At the r2SCAN+rVV10 level, the band of the rock of CH3 bonded to Si (the highest in wavenumber of 3 such; 3 modes per cell) at the reacting site after the step SiMe3(NMe2) → SiMe3* + NMe2* on pristine m-HfO₂(1̄11) surface (1.3 nm² cell) (remark: not checked against measurements; the product may have lower forms) shows an IR band intensity per simulation cell (electric field along the surface normal) of 5.7 km/mol.
At the HSE06 on r2SCAN geometries level, an O atom (bonded to 2 In and 1 Ga; 2.68 Å from the defect) at an O vacancy holding one H (charge +1; as H on metal; the missing O was bonded to 3 In and 1 Zn; nearest metals Zn at 2.1 Å, In at 2.1 Å, In at 2.6 Å, In at 2.8 Å and Ga at 3.0 Å) in amorphous-phase InGaZnO₄ (remark: such values missed their lab check; a learned potential made the glass; the structure isn't a minimum in HSE06) shows a nuclear quadrupole coupling constant C_Q of ¹⁷O of 6.57 MHz.